Computed values

At the DFT-r2SCAN level, LaPt2Ge2 (space group I4/mmm) (on the lattice of LaNi2Ge2) shows a bulk resistivity × MFP, c direction of 8.949 10⁻¹⁶ Ω m².
At the SCAN level, delta-Pd2Al3 (space group P-3m1) shows a formation energy from the elements of -0.96 eV atom⁻¹.
At the DFT-PBEsol level, Ba₂AgP (space group R-3m) shows an electron effective mass of 0.28 m_e.
At the DFT-r2SCAN level, VMnIrNi (space group Pmmm) (remark: doubtful) shows a mean density of states in a window of roughly ±0.2 eV centred on EF of 0.778 states/eV per atom, a Fermi velocity averaged over the Fermi surface of 3.237 10⁵ m/s, a spin polarisation of the electronic states near the Fermi level of -39.97 % and a highest spin magnetic moment among all atomic sites of 3.414 μB.
At the DFT-HSE06 level, Ca₄As₂BrI (space group R-3m) shows a computed minimum direct band gap of 2.432 eV.
According to TM, DyMn₂Si₂ (space group I4/mmm) has a volume per atom of 15.2 Å^3/atom.
According to DFT-PBEsol, CdZn₃Te₂Se₂ (space group Pmm2) (remark: doubtful) has an average electronic part of the relative permittivity of 8.589 and a mean long-wavelength refractive index of 2.931.
At the TPSSh level, GdAlTe₂ (space group P1) shows a highest spin magnetic moment among all atomic sites of 6.781 μB.
According to DFT-PBEsol, PtAg₂Cu₄ (space group I4/mmm) has a volume per atom of 14.8 Å^3/atom.
According to BEEF-vdW, half-Heusler ZrPtSn ([001] axis strained by +3%, remaining dimensions unchanged) has an E(ε) − E(0) of 11.21 meV/atom and a uniaxial normal stress (compression negative) of 5.241 GPa.
According to optB86b-vdW, Al₇As₅Sb₂ (space group R3m) (pressure: 3 GPa) has a computed minimum direct band gap of 0.804 eV.
At the GFN1-xTB (tight binding) level, Ga3AlAs3Sb (space group R3m) shows a volume per atom of 24.6 Å^3/atom.
According to DFT-r2SCAN, YScIn₂N₄ (space group P2/m) (+2.4% isotropic strain within the (001) plane) has a lattice parameter along the a axis of 5.783 angstrom, a unit cell dimension b of 3.427 angstrom, a unit-cell parameter c of 5.751 angstrom, a D_calc of 6.534 g/cm³, a mean nearest-neighbour distance of 2.347 angstrom and a shortest N–neighbor distance in the first coordination shell of 2.317 angstrom.
According to DFT-PBEsol, CsSbCl₆ (space group R-3) (under biaxial strain of +2.4% in the (0001) plane, other dimensions fixed) (remark: without LO-TO splitting) has a maximum zone-center phonon frequency (no LO-TO splitting) of 318 cm^-1.
According to r2SCANh, Cd₅SSeTe₃ (space group R3m) has a computed bandgap of 1.08 eV.
At the Stillinger-Weber (force field) level, Zn₅SeTe₄ (space group I-4) shows a volume per atom of 27.2 Å^3/atom.